Within r²SCAN+rVV10, the reaction As-As + HCl → As-Cl + H-As of one molecule with one As-As bond in amorphous As2Se3 (at one 2.5 Å bond picked as typical, with the attacked As bonded to 2 Se and 1 As, and the leaving As to 2 Se and 1 As at angles of 89° and 101° to the bond, with the molecule beside it, before it reacts) (remark: a learned potential made the glass) is found to have a distance from the attacked As to the leaving As of 2.49 Å, a distance from the attacked As to the molecule's Cl of 3.70 Å, a distance from the molecule's Cl to the transferred H of 1.36 Å and a distance from the leaving As to the transferred H of 5.02 Å.